HSE06 predicts that a Si vacancy with added H near the interface of HfO2 on Si(001) (3.1 Å into the Si from interface 1, the upper (001) face of Si against HfO2) (remark: one site in one model) has a net spin magnetic moment in charge state -2 of 1 μB, a d_min of the H atom (bond to Si, q = -2) of 1.498 Å, a partial charge of the hydrogen atom from intrinsic atomic orbitals, charge state -2 of -0.06 e and a largest Hirshfeld atomic magnetic moment, on Si, in charge state -2 of 0.24 μB.